compound & symmetry & system & method & remark & result \\
\hline
Zr2MnPt9 & P4/mmm & neutral C interstitial, 24-atom cell & DFT-PBEsol & - & density of states N(E) averaged over approximately E$_{F}$ ± 0.4 eV 0.368 states/eV per atom; spin polarisation of the electronic states near the Fermi level 10.70 %; total spin moment m$_{s}$ of the cell 8.419 μ_B; highest spin moment of any atom 4.079 μ_B \\
Zr$_{5}$Te$_{4}$ & I4/m, No. 87 & substitutional Ta on the Zr site (12-fold site), 10% Ta-doped & r2SCAN-L & - & density of states N(E) averaged over approximately E$_{F}$ ± 0.4 eV 0.581 states/eV per atom \\
ScAg2Sb & P4/mmm & Nb substituting for Sc, 1 in 8 & r2SCAN+D3(BJ)-ATM+SOC & - & density of states N(E) averaged over approximately E$_{F}$ ± 0.4 eV 0.325 states/eV per atom \\
Ru$_{2}$IrCuAl$_{4}$ & P4/mmm, No. 123 & neutral Cu on the Ru site (site 2 of 2), 32-atom supercell & hybrid DFT (HSE06) & - & density of states N(E) averaged over approximately E$_{F}$ ± 0.4 eV 0.244 states/eV per atom \\
Ni$_{5}$InSn$_{2}$ & Cmmm, No. 65 & - & DFT (r2SCAN) & - & density of states N(E) averaged over approximately E$_{F}$ ± 0.4 eV 0.589 states/eV per atom; mixing enthalpy with respect to Cmmm Ni$_{5}$In$_{3}$ and Cmmm Ni$_{5}$Sn$_{3}$ -4.376 meV atom⁻¹ \\
Mo6BiSe8 & R-3 & S substituting for Se (4-fold site), 1 in 16 & DFT (LDA) & doubtful: the cells may differ in a second way, such as a distortion that only some of them made, so their differences needn't come from the stated change & density of states N(E) averaged over approximately E$_{F}$ ± 0.4 eV 0.407 states/eV per atom \\
Cr$_{4}$AuGaC$_{2}$ & P-6m2, No. 187 & substitutional Se on the C site, sublattice concentration 1/8 & DFT-PBEsol & doubtful: the cells may be in different spin or electronic states, so their differences needn't come from the stated change & density of states N(E) averaged over approximately E$_{F}$ ± 0.4 eV 0.947 states/eV per atom \\
Y3In4 & R-3 & neutral Y vacancy, 28-atom cell & hybrid DFT (HSE06) & - & density of states N(E) averaged over approximately E$_{F}$ ± 0.4 eV 0.494 states/eV per atom \\
MgZrAuIn & F-43m, No. 216 & - & DFT (r2SCAN) & doubtful: the average over energy may be far from the value at the Fermi level itself, and can even change the other way & density of states N(E) averaged over approximately E$_{F}$ ± 0.4 eV 0.561 states/eV per atom \\
Sr$_{3}$Al$_{2}$SnO$_{9}$ & P-3m1, No. 164 & substitutional Si on the Al site, 16.7% Si-doped & DFT-PBEsol & doubtful: the average over energy may be far from the value at the Fermi level itself, and can even change the other way & density of states N(E) averaged over approximately E$_{F}$ ± 0.4 eV 0.503 states/eV per atom \\
C15 NbCo2 & Fd-3m & Bi substituting for Co, 1 in 16 & DFT (LDA) & - & density of states N(E) averaged over approximately E$_{F}$ ± 0.4 eV 1.471 states/eV per atom \\
ZrRhAl$_{2}$ & P4/mmm, No. 123 & substitutional Sn on the Al site, sublattice concentration 1/16 & DFT (r2SCAN) & - & density of states N(E) averaged over approximately E$_{F}$ ± 0.4 eV 0.528 states/eV per atom \\
ZrPtSe$_{2}$Te$_{2}$ & P3m1, No. 156 & substitutional Sb on the Se site (next to 3 Zr), sublattice concentration 1/8 & rVV10 & - & density of states N(E) averaged over approximately E$_{F}$ ± 0.4 eV 0.270 states/eV per atom \\
PtAgCu$_{6}$ & P4/mmm, No. 123 & neutral Ag-site vacancy, 32-atom supercell & hybrid DFT (HSE06) & - & density of states N(E) averaged over approximately E$_{F}$ ± 0.4 eV 0.210 states/eV per atom \\
SnGe$_{11}$ & R3, No. 146 & neutral Ge on the Sn site, 48-atom supercell & hybrid DFT (HSE06) & - & density of states N(E) averaged over approximately E$_{F}$ ± 0.4 eV 0.016 states/eV per atom \\
Sn$_{3}$Ge$_{3}$Si & Cm, No. 8 & neutral Sn-site vacancy (site 5 of 6), 42-atom supercell & DFT (r2SCAN) & - & density of states N(E) averaged over approximately E$_{F}$ ± 0.4 eV 0.179 states/eV per atom \\
Ti3Ag2 & I4/mmm & neutral Ti-on-Ag antisite, 25-atom cell & DFT (LDA) & - & density of states N(E) averaged over approximately E$_{F}$ ± 0.4 eV 1.210 states/eV per atom \\
HfZrTiN$_{3}$ & P-6m2, No. 187 & substitutional Ta on the Hf site (site 1 of 2), sublattice concentration 1/8 & DFT (r2SCAN) & - & density of states N(E) averaged over approximately E$_{F}$ ± 0.4 eV 0.294 states/eV per atom \\
Ag$_{3}$GaBi$_{3}$S$_{8}$ & R-3m, No. 166 & neutral Bi-site vacancy, 30-atom supercell & r2SCAN-L & - & density of states N(E) averaged over approximately E$_{F}$ ± 0.4 eV 0.513 states/eV per atom \\
Ba$_{2}$Sr$_{2}$Ca$_{3}$ & R-3m, No. 166 & substitutional Hf on the Ca site (next to 3 Ba, 1 Ca and 4 Sr), sublattice concentration 1/12 & DFT (r2SCAN) & - & density of states N(E) averaged over approximately E$_{F}$ ± 0.4 eV 1.415 states/eV per atom \\
TaMo$_{2}$ & Fd-3m, No. 227 & - & OFR2 & - & density of states N(E) averaged over approximately E$_{F}$ ± 0.4 eV 0.957 states/eV per atom \\
TaWMo$_{2}$Ru$_{2}$Pt$_{2}$ & Cmmm, No. 65 & - & HISS & - & density of states N(E) averaged over approximately E$_{F}$ ± 0.4 eV 0.443 states/eV per atom; mixing enthalpy with respect to Pmmm WMoRuPt and Pmmm TaMoRuPt -1.773 meV atom⁻¹ \\
TiFe$_{3}$C & Pm-3m, No. 221 & - & vdW-DF-cx & - & density of states N(E) averaged over approximately E$_{F}$ ± 0.4 eV 0.666 states/eV per atom \\
NbWSe$_{2}$Te$_{2}$ & Cm, No. 8 & - & r2SCAN+rVV10 & - & density of states N(E) averaged over approximately E$_{F}$ ± 0.4 eV 0.569 states/eV per atom \\